Formula, Space group, System, Functional, Remark, γ (relative to bulk and molecular H₂) [J m⁻²]
lonsdaleite Ge(112̄0), -, 10.0 Å film with H-terminated surfaces, r2SCAN, doubtful: it includes the strain energy of another functional's geometry, 0.371
alpha-Sn(110), Fd3̄m, 9.4 Å film with H-terminated surfaces, rVV10, doubtful: it includes the strain energy of another functional's geometry, 0.650
hexagonal diamond (C), -, "(101̄0) surface plane, 13.1 Å film with H-terminated surfaces", revPBE, doubtful: it includes the strain energy of another functional's geometry, -0.588
ordered Si₀.₅Ge₀.₅(0001), R3̄m, 6.5 Å film with H-terminated surfaces, LDA, -, 0.150
SnSi₂Ge₃(112̄0), P3m1, 6.1 Å film with H-terminated surfaces, r2SCAN, -, 0.208
SnGe, F-43m, "(110) surface, 8.6 Å film, hydrogen-capped", PBE+D3(BJ), -, 0.566
zinc-blende SnC(110), -, 9.0 Å film with H-terminated surfaces, SevenNet-l3i5+D3(BJ) (machine-learned potential), -, 0.077
diamond cubic Si(001), Fd3̄m, 9.6 Å film with H-terminated surfaces, PBE, -, 0.469
SnGeSi4, Imm2, "(010) surface, 4.0 Å film, hydrogen-capped", PET-OMat-S (machine-learned potential), -, 0.127
SnSi₂(010), Imm2, 12.3 Å film with H-terminated surfaces, r2SCAN, doubtful: it includes the strain energy of another functional's geometry, 0.312
3C-SiC, F-43m, "(110) surface, 4.6 Å film, hydrogen-capped", PET-OMat-S+D3(BJ) (machine-learned potential), -, 0.084
Si₃GeSn₂(010), Cm, 6.2 Å film with H-terminated surfaces, PET-OMAD-S (machine-learned potential), -, 0.215
ordered Sn₀.₂₅Si₀.₇₅(010), Fmm2, 4.8 Å film with H-terminated surfaces, rSCAN, doubtful: it includes the strain energy of another functional's geometry, 0.270
GeSi3, Imm2, "(010) surface, 6.4 Å film, hydrogen-capped", rev-vdW-DF2, -, 0.335
ordered Si₀.₅Ge₀.₂₅Sn₀.₂₅(112̄0), P3m1, 8.1 Å film with H-terminated surfaces, PBEsol, -, 0.221
ordered Sn₀.₂₅Ge₀.₇₅(101̄0), P3̄m1, 10.8 Å film with H-terminated surfaces, LDA, doubtful: it includes the strain energy of another functional's geometry, 0.163
Ge₂Si(001), C2/c, 12.9 Å film with H-terminated surfaces, PBEsol, -, 0.246
GeSi₂(001), C2/m, 13.5 Å film with H-terminated surfaces, PBE, -, 0.351
SnGe₂C₃(010), Imm2, 15.0 Å film with H-terminated surfaces, MACE-MPA-0 (machine-learned potential), -, -0.645
ordered Ge₀.₇₅Si₀.₂₅(110), C2/m, 11.4 Å film with H-terminated surfaces, SevenNet-l3i5 (machine-learned potential), -, 0.445
GeSi₅(112̄0), P3m1, 3.9 Å film with H-terminated surfaces, PW91, doubtful: it includes the strain energy of another functional's geometry, 0.035
SnSi5, Imm2, "(010) surface, 5.9 Å film, hydrogen-capped", LDA, doubtful: it includes the strain energy of another functional's geometry, 0.058